{"formula": "HfZrO4", "sg": "Cmmm", "case": "Gd atom occupying a Zr lattice site (Gd_Zr)", "xc": "r2SCAN with HSE06 band edges + a polaron self-interaction correction", "remark": "the host's gap may be too narrow; this method missed its lab check; 4f levels left out", "(0/-1) thermodynamic transition level above the valence band edge [eV]": 0.54, "(0/-1) thermodynamic transition level below the conduction band edge [eV]": 4.76}
{"formula": "diamond cubic Si", "sg": "Fd-3m", "case": "Nb on Si's site, charge -1, 2 unpaired electrons, no free-carrier scattering, 1e20 defects/cm³", "xc": "HSE06 (partly with r2SCAN force constants) + T-matrix and Boltzmann transport", "remark": "the same calculation in r2SCAN missed its lab check on dopants that give free carriers; leaves out scattering by the defect's spin or reorientation; from a small supercell, whose images affect the defect strongly", "kL (T = 200 K) [W m-1 K-1]": 99.3, "kL (T = 400 K) [W m-1 K-1]": 56.7, "kL (T = 600 K) [W m-1 K-1]": 41.0}
{"formula": "Cu(111)-mediated conversion of the SiOC(CH3)(CHC(CH3)(O)) adsorbate to acetylacetonate and Si adspecies", "case": "acac: acetylacetonate", "xc": "r2SCAN+rVV10//rev-vdW-DF2", "remark": "not checked against measurements", "ΔE of reaction with adsorbates at infinite separation [eV]": 0.42}
{"formula": "aqueous cleavage of the Si-Si bond of SiH2-SiH2 in the ring SiH2(SiH2)3 (a cluster model of amorphous silicon) by HF", "case": "1 M etchant, 3 more waters treated explicitly, associative channel, distinct from the lowest-lying path found", "xc": "DLPNO-CCSD(T)/CBS//B3LYP-D4 plus ωB97M-V/SMD solvation", "remark": "this method missed its lab check", "Gibbs free energy barrier at 25 °C (largest rise from the reactants or any preceding minimum) [kJ mol⁻¹]": 96.6}
{"formula": "InGaZnO4 (amorphous, quench rate = 270 K/ps)", "case": "O atom (bonded to 1 In, 1 Ga and 1 Zn; 2.78 Å from the defect) at interstitial H (charge -1; as H on metal; nearest metals Ga at 1.7 Å, Ga at 1.8 Å, Ga at 2.5 Å, In at 2.8 Å and Ga at 3.2 Å)", "xc": "LAK on r2SCAN geometries", "remark": "such values missed their lab check; a learned potential made the glass; usually not the lowest form at this charge; includes a lasting rearrangement of the glass", "¹⁷O NMR quadrupolar coupling parameter C_Q [MHz]": 3.86}
{"formula": "RhSn2", "sg": "Cmce", "case": "r2SCAN-relaxed structure, b < c < a", "xc": "HSE06 + Boltzmann transport with a constant mean free path", "remark": "not checked against measurements", "three-axis average of the transverse orbital MR at a field-mean free path product of 100 T nm [%]": 4.1, "three-axis average of the transverse orbital MR at a field-mean free path product of 1000 T nm [%]": 110, "orbital Δρ∥/ρ0 averaged over three axes at Bℓ = 100 T·nm [%]": 2.2, "orbital Δρ∥/ρ0 averaged over three axes at Bℓ = 1000 T·nm [%]": 30}
{"formula": "amorphous In-Ga-Zn oxide (In:Ga:Zn = 2:1:2)", "case": "Zn atom (neighbours O at 1.93, 1.97, 2.04 and 2.04 Å; nearest metal Zn at 2.97 Å; 3.81 Å from the defect) at an O vacancy (charge +2; the missing O was bonded to 2 Ga and 1 Zn; nearest metals Zn at 2.1 Å, Ga at 2.3 Å, Ga at 2.8 Å, Zn at 3.1 Å and In at 3.1 Å)", "xc": "r2SCAN meta-GGA", "remark": "such values missed their lab check; a learned potential made the glass", "⁶⁷Zn NQCC (C_Q) [MHz]": -18.3, "asymmetry parameter η of the electric field gradient tensor": 0.34}
{"formula": "zinc- and silicon-codoped wurtzite AlN, with 8.33% and 8.33% of cation sites occupied, respectively", "case": "(0001) epitaxial film, 0% biaxial strain, alloy modeled by one Al40Zn4Si4N48 SQS", "xc": "r2SCAN meta-GGA", "remark": "not checked against measurements", "stiffened longitudinal acoustic velocity along c [km/s]": 10.66}